ωB97M-V/SMD//B3LYP-D4 with 12 explicit outer waters run on the aqueous equilibrium [TeCl5]⁻ + Cl⁻ ⇌ [TeCl6]²⁻ (remark: this method missed its lab check; the method's mean absolute error on like measurements is 1.8 log units) finished: log₁₀ K_bind (25 °C) = -0.1, standard Gibbs free energy change for the reaction at 25 °C = 0.5 kJ/mol
ωB97M-V/C-PCM//B3LYP-D4 with no outer waters run on [Co(HO2)(H2O)5]²⁺ + HO2⁻ = [Co(H2O2)(O2)(H2O)4]⁺ + H2O (aqueous), ligand, in any protonation state: peroxide (remark: the same calculation in ωB97M-V/SMD missed its lab check; a ligand is largely a radical, so the oxidation state is only formal) finished: log₁₀ K_bind (25 °C) = 27.4
PBE0-D3(BJ)/SMD//B3LYP-D4 with no outer waters run on the aqueous equilibrium [Fe(H2O)6]³⁺ + C4H4O5²⁻ ⇌ [Fe(C4H4O5)(H2O)4]⁺ + 2 H2O, ligand, in any protonation state: L-malate (remark: the same calculation in ωB97M-V/SMD missed its lab check; the method's mean absolute error on like measurements is 8.8 log units) finished: log₁₀ K_bind (25 °C) = 29.1
DLPNO-CCSD(T)/CBS//B3LYP-D4 plus ωB97M-V/SMD solvation with no outer waters run on [In(NH3)2(H2O)4]³⁺ + NH3 ⇌ [In(NH3)3(H2O)3]³⁺ + H2O in water (remark: the same calculation in ωB97M-V/SMD missed its lab check; the method's mean absolute error on like measurements is 9.5 log units) finished: log₁₀ K_bind (25 °C) = 7.1
r²SCAN-D4/SMD//B3LYP-D4 with 12 explicit outer waters run on [Fe(H2O)6]3+ + C2H3O3- = [Fe(C2H3O3)(H2O)4]2+ + 2 H2O (aqueous), ligand, in any protonation state: glycolate (remark: the same calculation in ωB97M-V/SMD missed its lab check; the method's mean absolute error on like measurements is 1.9 log units) finished: log₁₀ K_bind (25 °C) = 6.8
LC-ωPBE-D3(BJ)/SMD//B3LYP-D4 with no outer waters run on the aqueous equilibrium [Zn(H2O)6]²⁺ + C4H5NO4²⁻ ⇌ [Zn(C4H5NO4)(H2O)3] + 3 H2O, ligand, in any protonation state: iminodiacetate (remark: the same calculation in ωB97M-V/SMD missed its lab check; the method's mean absolute error on like measurements is 8.8 log units) finished: log₁₀ K_bind (25 °C) = 21.6
PBE0-D3(BJ)/SMD//B3LYP-D4 with 12 explicit outer waters run on [Cu(H2O)6]²⁺ + C6H5O⁻ = [Cu(C6H5O)(H2O)5]⁺ + H2O (aqueous), ligand, in any protonation state: phenolate (remark: the same calculation in ωB97M-V/SMD missed its lab check; the method's mean absolute error on like measurements is 2.2 log units) finished: log₁₀ K_bind (25 °C) = 4.7
ωB97M-V/SMD//B3LYP-D4 with 12 explicit outer waters run on binding of the H3SiO4⁻ anion to [Ba(H2O)9]²⁺ yielding [Ba(H3SiO4)(H2O)7]⁺ + 2 H2O in water, ligand, in any protonation state: silicate (remark: this method missed its lab check; the method's mean absolute error on like measurements is 1.8 log units) finished: log₁₀ K_bind (25 °C) = -3.9, standard Gibbs free energy change for the reaction at 25 °C = 22.2 kJ/mol